Simulation summary

Mn-doped Σ5 (210)[001] symmetric tilt grain boundary in bcc Mo, replacing Mo, 1.13 solute atoms per nm²; PBEsol + Landauer transport (remark: the same calculation in r2SCAN missed its lab check on pure metals' clean boundaries; what a magnetic solute adds depends strongly on the functional; the functionals differ on the solute's moment; may not be converged); impurity-induced excess boundary resistance (resistance × area): -0.029 fΩ m²; Sharvin-corrected specific resistance: 0.878 fΩ m²; mean electron reflection probability: 52.4 %; area-normalised Landauer conductance, G/A: 0.5963 ×10¹⁵ S/m²
H at the (21-31) twin boundary in hcp Ru, interstitial, 3.21 solute atoms per nm²; LAK + Landauer transport (remark: the same calculation in r2SCAN missed its lab check on pure metals' clean boundaries; may not be converged); impurity-induced excess boundary resistance (resistance × area): 0.004 fΩ m²; Sharvin-corrected specific resistance: 0.782 fΩ m²; mean electron reflection probability: 54.3 %; area-normalised Landauer conductance, G/A: 0.6937 ×10¹⁵ S/m²
Mg at the Σ5 [001] symmetric tilt grain boundary with (310) boundary plane in fcc Cu, replacing Cu, 1.24 solute atoms per nm²; PBEsol + Landauer transport (remark: the same calculation in r2SCAN missed its lab check on pure metals' clean boundaries; may not be converged); impurity-induced excess boundary resistance (resistance × area): -0.004 fΩ m²; Sharvin-corrected specific resistance: 0.148 fΩ m²; mean electron reflection probability: 14.5 %; area-normalised Landauer conductance, G/A: 0.9814 ×10¹⁵ S/m²
F at the Σ11 (113)[1-10] symmetric tilt grain boundary in fcc Rh, replacing Rh, 1.19 solute atoms per nm²; r2SCAN + Landauer transport (remark: this method missed its lab check on pure metals' clean boundaries; may not be converged); impurity-induced excess boundary resistance (resistance × area): 0.054 fΩ m²; Sharvin-corrected specific resistance: 0.248 fΩ m²; mean electron reflection probability: 36.9 %; area-normalised Landauer conductance, G/A: 1.489 ×10¹⁵ S/m²